Computed values

With HSE, we obtain for a B–Fe defect pair (B_Si–Fe_i) in silicon (q = +1, S = 2, approx. Cs point group) a total boron spin population of 0.07 electrons, a total iron spin population of 3.14 electrons and a total silicon spin population of 0.79 electrons.

Calculations on a B–Ge defect pair (B_Si–Ge_Si) in low quartz (silicon dioxide) (q = +1, S = 1, approximate C1 symmetry) with DD-PBE0 on HSE06 geometries (remark: HSE06, which gave the structure, may spread the hole too far) yield a total boron spin population of -0.04 electrons, a total germanium spin population of 0.00 electrons, a total oxygen spin population of 2.06 electrons and a total silicon spin population of -0.01 electrons.

Calculations on B on C's site next to interstitial O in 4H-SiC in P63mc (4H polytype, charge 0, spin 1/2, on the hexagonal site of C, about Cs symmetry) with DD-PBE0 on HSE06 geometries (remark: this charge is never the stable one) yield a total boron spin population of 0.42 electrons, a total carbon spin population of 0.23 electrons, a total oxygen spin population of 0.09 electrons and a total silicon spin population of 0.25 electrons.